DFT results

SSi3Te2Y6 [C2/m] / r2SCAN meta-GGA / volume 25.8 A^3/atom
Al3BN2P2 [P-4m2], +1.6% biaxial strain in the (001) plane / r2SCAN meta-GGA / volume 13.1 A^3/atom